{"compound": "PS3F", "space_group": "Pc", "system": "+3.6% biaxial strain in the (100) plane, other dimensions held", "method": "DFT (r2SCAN)", "calculated Eg^dir [eV]": 2.652}